Computed values

Li2AgSO4F in P-42m / BLYP / ΔHf: -1.60 eV per atom